r2SCAN+rVV10 run on B5As3S3 [Cc], (110) surface (remark: may be polar) finished: E_surf = 1.2 J/m^2
r2SCAN+rVV10 run on AlGaNa2Te4 [I-42m, tetragonal], (301)-oriented surface finished: E_surf = 0.4 J/m^2
r²SCAN run on MgNTi3 [Pm-3m, cubic], (100)-oriented surface finished: E_surf = 1.8 J/m^2
r²SCAN run on FeSi-type GaPt, (210)-oriented surface finished: E_surf = 1.3 J/m^2
r2SCAN+rVV10 run on AgCd3InSe4Te [Cm, monoclinic], (100)-oriented surface finished: E_surf = 0.5 J/m^2
r²SCAN run on N2Se2Zr3 [R-3m, rhombohedral], (0001)-oriented surface finished: E_surf = 0.0 J/m^2
r2SCAN+rVV10 run on ordered Cd0.8Zn0.2O [I4/m, tetragonal], (100)-oriented surface finished: E_surf = 1.2 J/m^2
r2SCAN+rVV10 run on Mg3SeTe2 [Cmc21, orthorhombic], (100)-oriented surface finished: E_surf = 0.5 J/m^2
r²SCAN run on Ir5Si4 [P21/m, monoclinic], (010)-oriented surface finished: E_surf = 1.9 J/m^2
r²SCAN run on Sc4Hf3O12 [P-1], (01-2) surface finished: E_surf = 1.2 J/m^2
r²SCAN run on Ca3Li6MgN8P2 [Pm, monoclinic], (101)-oriented surface (remark: may be polar) finished: E_surf = 1.1 J/m^2
r²SCAN run on Fe2Ga [P4/mmm, tetragonal], (101)-oriented surface finished: E_surf = 2.0 J/m^2